The etch reaction CoCl2(s) + 2 N2H4(g) → CoCl2(N2H4)2(g) of bulk crystalline CoCl₂ (R-3m) was studied in RPBE//r2SCAN+rVV10 (remark: only r2SCAN+rVV10 has a lab check's verdict; another spin state is close in energy), where its energy of the overall reaction per atom removed equals -0.96 eV.
Within PBEsol on rescaled r2SCAN geometries (VASP), Pt replacing Ag at the coherent twin interface with (111) twin plane in metallic silver (Fm3̄m) (relative to its site in the bulk) (remark: not checked against measurements) is found to have a relative energy of the site with local hexagonal stacking at a distance of 0.0 Å from the middle of the fault of 0.024 eV and a relative energy of the site with local cubic stacking at a distance of 2.4 Å from the middle of the fault of 0.012 eV.
An In atom (bonded to 6 O; 3.32 Å from the defect) at an O vacancy holding one H (charge -1; as H on metal; the missing O was bonded to 2 In and 2 Ga; nearest metals In at 1.9 Å, Ga at 2.1 Å, In at 2.2 Å, Ga at 2.3 Å and Ga at 3.4 Å) in amorphous indium gallium oxide with an atomic In:Ga ratio of 2:1 was studied in r2SCAN (remark: such values missed their lab check, which had only other elements; a learned potential made the glass; it may ionize in a larger cell; metals trap two of the electrons, and in HSE06 such forms are almost never as stable as charge +1; includes a lasting rearrangement of the glass), where its ¹¹⁵In C_Q equals -155 MHz and its EFG asymmetry parameter η equals 0.60.
The F-Hf pair (FO–HfAl) in α-aluminum(III) oxide (R3̄c) (charge -1, spin 1/2, about C1 symmetry, nucleus: Al with 1 F at 1.76 Å and 5 O at 1.93 to 2.01 Å, 3.01 Å from the atom with the most spin) was studied in PBEsol on HSE06 geometries, where its aluminum-27 nuclear quadrupole coupling eQV_zz/h equals -4.58 MHz and its Voronoi atomic spin population ρ equals 0.070 electrons.
Within LAK on r2SCAN geometries, an In atom (bonded to 5 O; 2.66 Å from the defect) at interstitial H (charge +1; as a hydroxyl; nearest metals In at 2.6 Å, Zn at 2.6 Å, In at 2.7 Å, In at 2.7 Å and In at 3.0 Å) in amorphous indium zinc oxide with an atomic In:Zn ratio of 2:1 (remark: such values missed their lab check, which had only other elements; a learned potential made the glass; includes a lasting rearrangement of the glass) is found to have a ¹¹⁵In C_Q of 303 MHz.
Within HSE06 on r2SCAN+rVV10 geometries, yttrium-doped tetragonal HfO₂ (space group P42/nmc) with Y on 12.5% of its cation sites and compensating vacancies on 3.12% of its O sites (clamped to the polar phase's (001) plane at +2% biaxial strain, in its own lowest orientation, one quasi-random Hf28Y4O62 cell) (remark: not checked against measurements; the tetragonal cell is distorted, and is tetragonal only on average) is found to have a computed band-gap energy (counting any defect levels) of 5.85 eV.
Within r2SCAN ΔSCF, an O atom (bonded to 3 Hf at 2.01 to 2.22 Å; 2.5 Å from the defect's centre; 4.9 Å into the monoclinic HfO2(001) from the electrode's outer plane) at F on O's site (2.7 Å into the monoclinic HfO2(001) from the electrode's outer plane) in a stack of monoclinic HfO₂(001) film with Ti₃AlC(001) top and bottom electrodes (remark: atoms' shifts narrowly missed their lab check; one small model of the interface; atoms move off their sites; the stack's own moments are left out; the shift's zero is unsure by a few tenths of an eV) is found to have an O 1s core-level shift relative to the mean binding energy 3 to 5.5 Å from the metal in defect-free monoclinic HfO₂(001) of -0.40 eV.
The band of the rock of CH3 bonded to C (the higher in wavenumber of 2 such; 2 modes per cell) at the reacting site after the step Ru(dmbd)(CO)3 → Ru(dmbd)(CO)2* + CO (dmbd = 2,3-dimethylbutadiene) on β-Si₃N₄(0001) covered with NH₂ (6.0 nm⁻²) and NH (6.0 nm⁻²) (1.5 nm² cell) was studied in r2SCAN+rVV10 (remark: not checked against measurements; the product may have lower forms), where its infrared intensity per cell for polarization perpendicular to the surface equals 4.2 km/mol.
BBr₂* → BBr* + Br* on Mo(111) was studied in harmonic transition-state theory on r2SCAN+rVV10//rev-vdW-DF2 (remark: the same calculation in rev-vdW-DF2 missed its lab check on barriers; no saddle was found on the path; a reactant or product has no intact minimum; further bonds break past the saddle), where its log10 k_fwd (s⁻¹) at 200 °C equals 13.0, its log10 k_fwd (s⁻¹) at 300 °C equals 13.1 and its log10 k_fwd (s⁻¹) at 400 °C equals 13.1.
Within rev-vdW-DF2, CH₃CC_ad on the NiAl(110) facet terminated by both Al and Ni and already bearing Al(CH₃) at a surface density of 5.3 nm⁻² (0.94 nm² cell) is found to have a q_Bader(ads) of -1.03 e, an adsorbate-induced work function change of -0.25 eV and a top harmonic vibrational frequency of the adsorbed species of 2994 cm^-1.
An In atom (bonded to 6 O; to 5 O without the defect; 3.18 Å from the defect) at interstitial H (charge -1; as a hydroxyl; nearest metals In at 2.7 Å, In at 2.9 Å, Ga at 3.1 Å, Ga at 3.2 Å and In at 3.2 Å) in amorphous oxide with a metal composition of In:Ga:Zn = 1:2:1 was studied in HSE06 on r2SCAN geometries (remark: such values missed their lab check, which had only other elements; a learned potential made the glass; metals trap two of the electrons, and in HSE06 such forms are almost never as stable as charge +1; includes a lasting rearrangement of the glass), where its ¹¹⁵In C_Q equals 213 MHz.
The Hf-Li pair (HfIn–LiZn) in indium gallium zinc oxide (P2/m) (Ga and Zn ordered in rows, charge +1, spin 1/2, on the In site with 6 O at a mean 2.19 Å, about C1 symmetry, nucleus: Zn with 4 O at 1.93 to 1.98 Å, 2.52 Å from the atom with the most spin) was studied in r2SCAN on HSE06 geometries, where its zinc-67 nuclear quadrupole coupling constant (NQCC) equals -6.50 MHz and its Voronoi atomic spin population ρ equals 0.021 electrons.
Within r2SCAN+rVV10 on rev-vdW-DF2 geometries, an ordered monolayer of the alcohol C8H18O (R-OH → RO* + H*, R = octyl, H* on a surface anion) on bare hexagonal La2O3(0001) (4.99 molecules per nm², 2 per cell) (remark: not checked against measurements; includes a rearrangement of the surface) is found to have an average reaction energy per adsorbate (uncoated surface and gas as reference, negative = favourable) of -1.87 eV.
A Ga atom (bonded to 4 O; 3.04 Å from the defect) at an O vacancy (charge +2; the missing O was bonded to 2 Ga and 1 Zn; nearest metals Ga at 2.2 Å, Zn at 2.5 Å, Ga at 2.9 Å, Ga at 3.0 Å and Ga at 3.2 Å) in amorphous oxide with a metal composition of In:Ga:Zn = 1:4:1 was studied in HSE06 on r2SCAN geometries (remark: such values missed their lab check; a learned potential made the glass; includes a lasting rearrangement of the glass), where its ⁷¹Ga quadrupolar coupling constant C_Q equals -9.1 MHz.
An O atom (neighbours Ga at 1.85 Å (which has 4 O), Ga at 1.92 Å (4 O), Ga at 1.97 Å (4 O); 1.42 Å from the defect) at an O vacancy (charge +2; the missing O was bonded to 3 Ga; nearest metals Ga at 2.0 Å, Ga at 2.2 Å, Ga at 2.2 Å, Ga at 3.1 Å and Ga at 3.6 Å) in amorphous Ga-Zn oxide (Ga:Zn = 5:1) was studied in r2SCAN (remark: not checked against measurements; a learned potential made the glass; without the cell's charged background, about 0.2 eV higher per unit of positive charge; with the core hole its sign may differ), where its O 1s binding energy shift without final-state effects, relative to the O average in the defect-free film equals 0.89 eV and its O 1s binding energy shift without final-state effects, relative to the same atom in the absence of the defect equals 1.47 eV.
Within r2SCAN with HSE06 band edges, Ag replacing Zr (AgZr) in lead(II) zirconate (Pbam) is found to have a ZPL position for electron capture by a center of charge -2 of 2.54 eV, a reorganization energy for electron capture by the q = -2 defect of 1.15 eV, a ⟨ħω⟩ (e⁻ capture, initial q = -2) of 51 meV, a classical electron capture barrier for charge state -2 of 0.42 eV and an emission bandwidth at room temperature for electron capture by a center of charge -2 of 0.66 eV.